DFT results

Q: What does DFT-r2SCAN give for Ba3AuIn (Fmmm)?
A: The electrons per atom (filled shells, Ba 5p) is 6.0, the band centre from the Fermi level (filled shells, Ba 5p) is -14.38 eV, the electrons per atom (filled shells, Au 5d) is 9.8, the band centre from the Fermi level (filled shells, Au 5d) is -4.67 eV, the electrons per atom (filled shells, In 5s) is 1.5 and the band centre from the Fermi level (filled shells, In 5s) is -4.94 eV.

Q: What does DFT-r2SCAN give for SrPdSnGe2 (strontium palladium tin germanide) (I4mm)?
A: The mean Bader basin volume (Sr) is 19.6 Å³, the mean Bader basin volume (Pd) is 22.6 Å³, the mean Bader basin volume (Sn) is 26.9 Å³ and the mean Bader basin volume (Ge) is 22.1 Å³.

Q: What does DFT-r2SCAN give for Ti3Si (titanium silicide) (P42/n)?
A: The states at the Fermi level is 0.69 per eV per atom.

Task: estimate the DFT-r2SCAN result for LiSr3Be3(BO3)3F4 (R3m).
Answer: distance to the next valence band 0.45 eV

Q: What does DFT-r2SCAN give for intermetallic FeNiPt4 (Cmmm)?
A: The absorption of a small sphere in water (400 to 700 nm) is 12 μm²/μm³ and the absorption of a small sphere in water (700 to 1350 nm) is 3.1 μm²/μm³.

Q: What does DFT-r2SCAN give for intermetallic MnCo5 (Cmmm)?
A: The net magnetic moment is 2.15 μB per atom.

Task: estimate the r2SCAN+SOC result for C11H11FN2O (P21).
Answer: valence spin splitting 0.00 meV and conduction spin splitting 0.00 meV

Q: What does DFT-r2SCAN give for intermetallic Pd5AgAu12 (C2/m)?
A: The electrons per atom (filled shells, Pd 4d) is 9.5, the band centre from the Fermi level (filled shells, Pd 4d) is -2.11 eV, the electrons per atom (filled shells, Ag 4d) is 9.9, the band centre from the Fermi level (filled shells, Ag 4d) is -4.48 eV, the electrons per atom (filled shells, Au 5d) is 9.7 and the band centre from the Fermi level (filled shells, Au 5d) is -4.15 eV.

Task: estimate the DFT-r2SCAN result for ZrTaCu2Ge4 (zirconium tantalum copper germanide) (P4mm).
Answer: reflectance (450 nm) 51 %, reflectance (550 nm) 56 %, reflectance (633 nm) 58 % and reflectance (650 nm) 59 %

Q: What does DFT-r2SCAN give for CSeTiZr (P-3m1)?
A: The quadrupole coupling size (Ti) is 6.73 MHz, the highest NQR line (Ti) is 1.44 MHz, the field gradient Vzz (Se) is 6.45 ×10²¹ V/m² and the field gradient's asymmetry (Se) is 0.00.

Q: What does r2SCAN+rVV10 give for CsInThBr6 (cesium indium thorium bromide) (P-31c)?
A: The calculated least direct gap with spin-orbit coupling is 3.11 eV.

Q: What does DFT-r2SCAN give for Nb2MoB6 (P6/mmm)?
A: The reflectance (450 nm) is 68 %, the reflectance (550 nm) is 70 %, the reflectance (633 nm) is 69 % and the reflectance (650 nm) is 69 %.